Simulation summary

When Na2MgSe2 in Ibam (+2.4% uniaxial strain along [001], other dimensions held) is calculated with PBE0, the calculated smallest direct gap is 3.745 eV.
We ran MACE-MPA-0 (machine-learned potential) on orthorhombic ReB<sub>4</sub> in Immm (+0.75% biaxial strain parallel to (010)) and found that its volume is 8.5 Å³/atom.
When 15R-SiC in R3m (-1% biaxial strain in the (0001) plane) is calculated with PBEsol, the hole mass (harmonic mean over directions) is 0.721 m_e, the energy relative to the unstrained cell is 3.941 meV/atom and the mean in-plane stress, positive in tension is -6.222 GPa. In the lab, unstrained SiC (phase not stated) shows a hole mass of 1 m_e (mean value).
We ran HSE06 on trigonal YAlBN<sub>3</sub> in P3m1 and found that its calculated smallest direct gap is 2.926 eV.